Computed values

At the DFT-r2SCAN level, BeZrN$_{2}$ (P3m1) shows a theoretical density of 5.00 g/cm3, a ΔE vs. competing phases of 192 meV/atom and a cohesive energy of 6.14 eV atom⁻¹.
According to DFT-r2SCAN, Au2Si (Fm-3m) has a theoretical density of 13.07 g/cm3, a cohesive energy of 3.79 eV atom⁻¹ and an electronic density of states at the Fermi level N(E$_{F}$) of 0.349 per eV per atom.
At the DFT-r2SCAN level, Mg2MnIrO6 (R3) shows a theoretical density of 6.54 g/cm3, a ΔE vs. competing phases of 103 meV/atom, a cohesive energy of 5.10 eV atom⁻¹ and an electronic density of states at the Fermi level N(E$_{F}$) of 0.18 per eV per atom.
At the DFT-r2SCAN level, Cs$_{2}$Zn$_{3}$Te$_{4}$ (Ibam) shows a theoretical density of 5.10 g/cm3, a ΔE vs. competing phases of -14 meV/atom and a cohesive energy of 2.52 eV atom⁻¹.